Computed values

The reaction Hf(NMe2)2* + 2 F* → Hf vacancy + HfF2(NMe2)2(g) at a top Hf atom (originally bonded to 6 F; already out on the surface, 6.3 Å from its lattice site) on F-terminated m-HfO₂(1̄11) (18.3 F nm⁻²) (with surface reconstruction, 1.31 nm² surface cell) was studied in RPBE//r²SCAN+rVV10 (remark: not checked against measurements; includes a rearrangement of the surface; the surface has many rebuilt forms, and lower ones may exist; the surface is metastable, as it has a lower form), where its energy required for desorption of the etch product equals 0.11 eV. Within HSE06, an O vacancy near the interface of SiO2 on Si(001) (0.3 Å into the Si from interface 1) (remark: one site in one model; shallow levels aren't counted) is found to have a most stable charge state over the full Si bandgap of 0.00 e. Within HSE06, Ca on Ga's site next to Sn on Ga's site in wurtzite GaN (P63mc) (charge +1, spin 1/2, about C1 symmetry, nucleus: Ca with 5 N at 2.19 to 2.96 Å, part of the defect, 2.24 Å from the atom with the most spin) (remark: the isotropic part lacks core polarization) is found to have a ⁴³Ca hyperfine tensor eigenvalue of smallest absolute value of -7.66 MHz, a Ca-43 hyperfine principal value with the intermediate modulus of -7.80 MHz and a ⁴³Ca hyperfine tensor eigenvalue of largest absolute value of -29.6 MHz. a perovskite BaZrO₃ supercell of 8 formula units with 2 Zr replaced by Y and 1 O removed (lowest-energy supercell configuration found, free of stress, orthorhombic Pmm2, pseudocubic cell edges a ≤ b ≤ c) was studied in PBEsol on r²SCAN+rVV10 geometries (remark: this method missed its lab check), where its ε_∞ along a equals 4.79, its electronic dielectric constant ε_∞ along b equals 4.71 and its electronic (ion-clamped) permittivity along c equals 4.77. An O atom (bonded to 2 In and 2 Zn; 3.47 Å from the defect) at an O vacancy holding one H (charge -1; as H on metal; the missing O was bonded to 2 In and 2 Zn; nearest metals Zn at 1.7 Å, Zn at 2.0 Å, In at 2.3 Å, In at 2.4 Å and Ga at 3.5 Å) in amorphous In-Ga-Zn oxide (In:Ga:Zn = 5:1:3) was studied in r2SCAN (remark: such values missed their lab check; a learned potential made the glass; it may ionize in a larger cell; metals trap two of the electrons, and in HSE06 such forms are almost never as stable as charge +1), where its ¹⁷O quadrupole coupling constant (C_Q) equals 2.44 MHz and its quadrupolar asymmetry parameter η_Q equals 0.89. Within r²SCAN+rVV10, polar orthorhombic Hf₀.₇₅Zr₀.₂₅O₂ with Ge substituting for 3.12% of the cations (fully relaxed, one Hf₂₃Zr₈GeO₆₄ SQS, uniform shift-across (SA) switching path through Pbcm, O passing through the cation planes) is found to have a cell volume per cation at the saddle point of 32.31 Å^3 and a calculated bandgap energy (at the transition state) of 4.22 eV. Within r2SCAN, off-center O on the Pt site in Pt₂Al₃ (P3̄m1) (remark: not checked against measurements; a lower pair with a displaced host atom isn't counted) is found to have a relative formation energy of O (most stable site = 0) under extreme Pt-rich conditions, at which a native defect forms at no energy cost of 0.62 eV. *AlHCl₂ → *AlHCl + *Cl on Ni₂Al₃(101̄1) (Al-terminated) was studied in optB88-vdW//rev-vdW-DF2 (remark: this method puts whole depositions too far uphill), where its ΔE_rxn (species adsorbed separately) equals 0.00 eV. The B-B pair (B_Mg–B_Mg) in rock-salt MgO (charge +1, spin 1/2, about C2 symmetry, nucleus: O with 1 B at 1.49 Å and 5 Mg at 2.10 to 2.41 Å, 1.49 Å from the atom with the most spin, mean of 2 alike) was studied in r²SCAN on HSE06 geometries (remark: this charge is never the stable one), where its ¹⁷O nuclear quadrupole coupling e²Qq/h equals -4.47 MHz and its atomic spin population (Voronoi partitioning) equals 0.059 electrons. Within r²SCAN+rVV10, a polar Pca2_1 ZrO₂(111) slab between the (0001) faces of two ruthenium electrodes shorted together (6 cation planes thick, hcp Ru strained to fit the film, abrupt single-domain model, polarization counted from cubic fluorite, with 1/2 O removed and 1/2 F added for each outermost cation at its top interface, polarized away from the top interface) (remark: not checked against measurements; includes any change in the interface's reconstruction) is found to have an energy change from the stoichiometric interface (relative to O2 and F2 at 0 K, uncorrected) of -0.14 eV per O replaced. Within DD-r²SCAN, a vanadium atom occupying a Sn lattice site in rutile SnO₂ (spin magnetic moments of 1 and 0 μB in charge states +2 and +1, respectively) (remark: from an extrapolated curve; such values missed their lab check) is found to have an E(q = +2, R_eq of q = +1) − E(q = +2, R_eq of q = +2) of 1.42 eV and a Huang–Rhys S of the final charge state +2 after a vertical transition at the geometry of charge state +1 of 45. Hf on Ge's site in α-quartz GeO2 (P3121) (charge 0) was studied in r2SCAN, where its average Bader charge of 4 O atoms 1.9 Å from the defect center equals -1.25 e, its average Bader charge of 2 O atoms 3.3 Å from the defect center equals -1.27 e, its average Bader charge of 4 Ge atoms 3.3 Å from the defect center equals 2.51 e, its average Bader charge of 2 O atoms 3.4 Å from the defect center equals -1.26 e, its average Bader charge of 2 O atoms 3.7 Å from the defect center equals -1.26 e and its Bader charge on a single O atom at 4.1 Å from the defect centre equals -1.26 e.